{"formula": "Cr3Si-type Nb3Si", "case": "at 8 GPa", "xc": "r²SCAN", "lattice parameter along the a axis [angstrom]": 5.029, "crystallographic density Dx [g/cm³]": 8.013, "average distance from each atom to its closest neighbor [angstrom]": 2.589, "d_min(Nb–first shell) [angstrom]": 2.514, "maximum first-shell Nb–neighbour separation r_max [angstrom]": 3.079, "relative volume variation [%]": -3.863, "lab value": "Nb3Si (A15, Pm-3n) at ambient pressure: a = 5.12 Å (metastable, made by explosive compression); Nb3Si (Ti3P type, P42/n) at ambient pressure: density 7.52 g/cm³ (from lattice parameters)"}
{"formula": "AuCu5Sn6", "sg": "C2/m", "xc": "PET-OMat-S (machine-learned potential)", "bulk modulus K [GPa]": 67}